Mo(110)–Hf-terminated SrHfO3(101) interface by r²SCAN+rVV10 with HSE06 band edges => ΦBn 1.99 eV